DFT results

- Zr₃Sb₂O₁₀ in P1̄: HSE06 hybrid DFT calculated Eg (direct) 4.51 eV, calculated Eg (with SOC) 4.35 eV
- ordered Hf₀.₅Zr₀.₅SnO₃ in Pc: r2SCAN+rVV10 calculated Eg (direct) 2.36 eV
- CsScO₂ in I4̄2d: HSE06 hybrid DFT calculated Eg (direct) 5.34 eV
- Li3NbO3 in P63/mmc: r2SCAN meta-GGA calculated Eg (direct) 0.37 eV
- Nb₂MoO₆ in Pna2₁: HSE06 hybrid DFT calculated Eg (direct) 1.48 eV, crystallographic density Dx 6.01 g/cc
- AgAlF₅ in C2/c: r2SCAN meta-GGA calculated Eg (direct) 1.24 eV
- MnP-type FeS in Pnma: HSE06 hybrid DFT calculated Eg (direct) 0.89 eV [observed: FeS (P-62c): band gap = 0.1 eV (p-type)]
- Ca2VO4 in Pbca: HSE06 hybrid DFT calculated Eg (direct) 2.73 eV, crystallographic density Dx 3.83 g/cc, energy above the convex hull of competing phases 17 meV atom⁻¹
- NiAl₃O₆ in P1: HSE06 hybrid DFT calculated Eg (direct) 2.43 eV
- Cu₂MgIn₂S₅ in Cm: HSE06 hybrid DFT calculated Eg (direct) 1.26 eV
- CoFe₂In₃GaO₁₀ in R3m: r2SCAN+U calculated Eg (direct) 1.48 eV
- Sr₃ZrSe₅ in C2/c: r2SCAN meta-GGA calculated Eg (direct) 1.85 eV
- Cs₃SI in Pnma: HSE06 hybrid DFT calculated Eg (direct) 2.76 eV
- Ga2HfO5 in P21/c: r2SCAN meta-GGA calculated Eg (direct) 3.41 eV
- ZrRu₂O₇ in P2₁/c: r2SCAN+rVV10 calculated Eg (direct) 0.42 eV
- K₂CuP in Cmcm: optB86b-vdW calculated Eg (direct) 1.22 eV
- Rb₅ZnGeBr₃ in P2₁/m: r2SCAN meta-GGA calculated Eg (direct) 0.66 eV
- BaSb₂Te₄ in Fdd2, non-spin-polarized: HSEsol calculated Eg (direct) 1.41 eV, crystallographic density Dx 6.04 g/cc
- Sr₂Os₂O₇ in Fd3̄m: HSE06 hybrid DFT calculated Eg (direct) 1.00 eV
- Ni₂CoMoO₆ in Cmmm: r2SCAN+U calculated Eg (direct) 1.81 eV
- Au₂HfO₅ in P2₁/c: r2SCAN meta-GGA calculated Eg (direct) 1.66 eV
- YCu₂O₄ in C2/c: r2SCAN meta-GGA calculated Eg (direct) 0.47 eV
- Ta₂NbO₈ in P1̄: HSE06 hybrid DFT calculated Eg (direct) 4.16 eV
- β-MnO₂ in P4₂/mnm: HSE06 hybrid DFT calculated Eg (direct) 2.15 eV [observed: band gap = 0.26 eV (β)]
- SrIr₂O₅ in Cmcm: r2SCAN meta-GGA calculated Eg (direct) 0.23 eV
- ZrTa2O6 in P21/c: HSE06 hybrid DFT calculated Eg (direct) 1.23 eV, crystallographic density Dx 8.41 g/cc, energy above the convex hull of competing phases 56 meV atom⁻¹
- BePN₂ in C2/m: HSE06 hybrid DFT calculated Eg (direct) 4.38 eV
- 2H alpha-In₂Se₃ in P6₃mc: HSE06 hybrid DFT calculated Eg (direct) 1.46 eV, calculated Eg (with SOC) 1.30 eV [observed: In2Se3 (phase not stated): smallest direct gap = 1.42 eV (direct); In2Se3 (α): band gap = 1.2 eV]
- Li3WO4(OH) in P-1: HSE06 hybrid DFT calculated Eg (direct) 5.38 eV, calculated Eg (with SOC) 5.34 eV
- ordered Ga₀.₇₅Al₁.₂₅O₃ in P1̄: r2SCANh calculated Eg (direct) 6.39 eV, energy above the convex hull of competing phases 18 meV atom⁻¹
- BaLaGaReO6 in P-43m: HSE06 hybrid DFT calculated Eg (direct) 2.57 eV, crystallographic density Dx 8.34 g/cc
- CoMnS₂ in R3m: HSE06 hybrid DFT calculated Eg (direct) 2.67 eV